Crystal; Space group; Method; Bulk elastic modulus [GPa]; experiment
CdF2; P42/mnm; DFT-r2SCAN; 68; CdF2 (Fm-3m): bulk modulus 106 GPa
Ca2Fe3RuGe4; P1; DFT-r2SCAN; 92; -
LiAlTiO4; Imma; DFT-r2SCAN; 153; -
paramelaconite (Cu4O3); -; r2SCAN+U+rVV10; 142; -
NaCaY2Mn2Zr2O12; Cc; DFT-r2SCAN; 169; -
BaFe2Ge2; I4/mmm; DFT-r2SCAN; 52; -
NiAs-type FeS; -; r2SCAN+rVV10; 104; bulk modulus 54.3 GPa (FeS V (HPP), 1000 K, high-pressure phase, EOS fit extrapolated to 0.1 MPa, K' fixed at 4, X-ray diffraction compression)
MgSc2ZrO6; R3; DFT-r2SCAN; 175; -
Al3OF7; Pmn21; DFT-r2SCAN; 132; -
Cu2MnSnO4; C2/m; r2SCAN+U; 127; -
FeAlTeO6; P-421m; DFT-r2SCAN; 213; -
Ga3Te4I; C2; r2SCAN+rVV10; 25; -
Fe3GaGe2; P6/mmm; DFT-r2SCAN; 128; -
FePd5Si3; Amm2; DFT-r2SCAN; 181; -
Ni8Ga7Ge; R3; DFT-r2SCAN; 165; -
orthorhombic BaCu2S2; -; r2SCAN+rVV10; 78; -
ZrNbMoMn3; P63mc; DFT-r2SCAN; 128; -
Pd7Se4; P21212; DFT-r2SCAN; 120; -
BaSc2O4; C2/c; DFT-r2SCAN; 129; -
LiMnSb; P4/nmm; r2SCAN+rVV10; 34; -
Hf2Ta4Co6Si; R-3m; DFT-r2SCAN; 228; -
TaFe3Ir4Sb4; P-43m; DFT-r2SCAN; 160; -
Y2MgCo5Ni4; R3m; DFT-PBEsol; 149; -
PtGaAl; F-43m; DFT-PBEsol; 139; -